First-principles data

Calculations on the neutral O self-interstitial (O_i) in Mn3TeO8 (P2, monoclinic) (24-atom simulation cell) with r2SCAN meta-GGA yield a density of states within about 0.4 eV of the Fermi level of 0.185 states/eV per atom, a spin polarisation near the Fermi level of 99.78 %, a net spin moment of the cell of 22 μB and a largest spin moment on one atom of 3.396 μB.
With BEEF-vdW, we obtain for Pt3CoTi4Si4 (Pm, monoclinic) a density of states within about 0.4 eV of the Fermi level of 0.600 states/eV per atom.
Calculations on a neutral missing N atom (v_N) (site 1 of 8) in Nb5Ta2HfN8 (P1, triclinic) (32-atom simulation cell) with r²SCAN+SOC yield a density of states within about 0.4 eV of the Fermi level of 0.254 states/eV per atom.
With GGA-PBEsol, we obtain for Mg-site Mn (Mn_Mg) in La2MgN2 (I4/mmm, tetragonal) (1 of 5 replaced) a density of states within about 0.4 eV of the Fermi level of 0.378 states/eV per atom, a spin polarisation near the Fermi level of -7.84 %, a net spin moment of the cell of 3.128 μB and a largest spin moment on one atom of 2.806 μB.
With GGA-PBEsol, we obtain for a neutral Ni vacancy in Mo3Ni (Pm-3n) (32-atom cell) a density of states within about 0.4 eV of the Fermi level of 1.055 states/eV per atom.
Calculations on Sn2S3Te (P1, triclinic) with r²SCAN+D3(BJ) yield a density of states within about 0.4 eV of the Fermi level of 0.149 states/eV per atom.
Calculations on Ni-site Fe (Fe_Ni) in In2NiTe4 (I-4, tetragonal) (1 of 5 replaced) with HSE06 hybrid DFT yield a density of states within about 0.4 eV of the Fermi level of 0.010 states/eV per atom, a net spin moment of the cell of 12 μB and a largest spin moment on one atom of 3.632 μB.
With GFN1-xTB (tight binding), we obtain for WNb3S8 (Cm, monoclinic) a density of states within about 0.4 eV of the Fermi level of 0.750 states/eV per atom.
Calculations on Sc-site Hf (Hf_Sc) (next to 4 Au and 4 Cu) in CuAu2Sc3 (P-3m1, trigonal) (5.56% Hf-doped) with HSE06 hybrid DFT yield a density of states within about 0.4 eV of the Fermi level of 0.496 states/eV per atom.
Calculations on PtBa6As2 (P-1, triclinic) with vdW-DF2 yield a density of states within about 0.4 eV of the Fermi level of 0.753 states/eV per atom.
With rev-vdW-DF2, we obtain for PbGe3Se6 (Pm, monoclinic) a density of states within about 0.4 eV of the Fermi level of 0.444 states/eV per atom.
Calculations on a neutral missing Cu atom (v_Cu) (site 4 of 5) in Cu10ZrSc (Pmmm, orthorhombic) (24-atom simulation cell) with HISS yield a density of states within about 0.4 eV of the Fermi level of 0.466 states/eV per atom.
With SCAN, we obtain for AgY (R-3m, rhombohedral) a density of states within about 0.4 eV of the Fermi level of 0.629 states/eV per atom.
Calculations on Ti-site Hf (Hf_Ti) (site 2 of 4) in NbTi5C3 (C2/m, monoclinic) (1 of 20 replaced) with HSE06 hybrid DFT yield a density of states within about 0.4 eV of the Fermi level of 0.402 states/eV per atom.
With HSE12s, we obtain for Co5Nb (F-43m, cubic) a density of states within about 0.4 eV of the Fermi level of 0.545 states/eV per atom, a spin polarisation near the Fermi level of -42.02 % and a largest spin moment on one atom of 2.010 μB.
With GGA-PBEsol, we obtain for In-site Bi (Bi_In) in B1 indium(III) arsenide (1 of 16 replaced) a density of states within about 0.4 eV of the Fermi level of 0.521 states/eV per atom.
Calculations on P substituting for S (site 3 of 4) in PtSSe (P3m1) (25% P) with r2SCAN meta-GGA yield a density of states within about 0.4 eV of the Fermi level of 0.197 states/eV per atom.
Calculations on Al6Pd5 (C2/m, monoclinic) with GGA-PBEsol yield a density of states within about 0.4 eV of the Fermi level of 0.310 states/eV per atom.
With AM05, we obtain for RhPdNiAl (F-43m) a density of states within about 0.4 eV of the Fermi level of 1.217 states/eV per atom, a spin polarisation near the Fermi level of -43.09 % and a largest spin moment on one atom of 0.576 μB.
With TM, we obtain for Ti-site Pb (Pb_Ti) (site 3 of 3) in Ti5Hf2N7 (R-3m, rhombohedral) (6.67% Pb-doped) a density of states within about 0.4 eV of the Fermi level of 0.382 states/eV per atom.
With DFT-LDA, we obtain for V6W (P-1) a density of states within about 0.4 eV of the Fermi level of 1.465 states/eV per atom.
With SG4, we obtain for O substituting for C (next to 6 V) in Nb5V3C3N5 (P3m1) (16.7% O) a density of states within about 0.4 eV of the Fermi level of 0.482 states/eV per atom.
Calculations on CuNiSr2Sb2 (P-6m2, hexagonal) with AM05 (remark: doubtful) yield a density of states within about 0.4 eV of the Fermi level of 0.448 states/eV per atom.
Calculations on Al2RuNiMn2Ti2 (P-4m2, tetragonal) with BEEF-vdW yield a density of states within about 0.4 eV of the Fermi level of 0.912 states/eV per atom, a spin polarisation near the Fermi level of -41.78 % and a largest spin moment on one atom of 2.594 μB.
With GGA-PBEsol, we obtain for Cd-site Zn (Zn_Cd) in CdY2Ge2 (P4/mbm, tetragonal) (1 of 6 replaced) a density of states within about 0.4 eV of the Fermi level of 0.320 states/eV per atom.
With r2SCAN meta-GGA, we obtain for AuIn3 (Fm-3m, cubic) a density of states within about 0.4 eV of the Fermi level of 0.408 states/eV per atom.
Calculations on Bi-site Pb (Pb_Bi) in BiNi2ZrSc4 (Fmmm, orthorhombic) (1 of 4 replaced) with r²SCAN+SOC yield a density of states within about 0.4 eV of the Fermi level of 0.967 states/eV per atom.
Calculations on In-site Pt (Pt_In) in indium monotelluride (Fm-3m, cubic) (1 of 16 replaced) with vdW-DF3-opt2 yield a density of states within about 0.4 eV of the Fermi level of 0.435 states/eV per atom.
Calculations on Ta-site Pb (Pb_Ta) in 2H-tantalum(IV) sulfide (1 of 8 replaced) with r²SCAN+D3(BJ) (remark: doubtful: the cells may differ in a second way, such as a distortion that only some of them made, so their differences needn't come from the stated change) yield a density of states within about 0.4 eV of the Fermi level of 0.518 states/eV per atom.
With GGA-PBEsol, we obtain for Sn4CuRu (Fmmm, orthorhombic) a density of states within about 0.4 eV of the Fermi level of 0.385 states/eV per atom.
With r2SCAN meta-GGA, we obtain for Al3MgSr (I-4m2, tetragonal) a density of states within about 0.4 eV of the Fermi level of 0.276 states/eV per atom.
Calculations on Mo2TiZrGe2 (Pmn21, orthorhombic) with WC yield a density of states within about 0.4 eV of the Fermi level of 0.539 states/eV per atom.